Calculated properties

Formula  Symmetry  Case  Theory  Remark  Result
SrYPt₂Ga₂  No. 12  neutral Sr vacancy (V_Sr), 24-atom supercell, referenced to the pure elements  DFT-HSE06  doubtful: it includes the strain energy of another functional's geometry  formation energy 3.3 eV
BaO  No. 136  substitutional La on the Ba site (La_Ba), substitution level 1/16  PET-OMat-S (machine-learned potential)  -  substitution energy -1.8 eV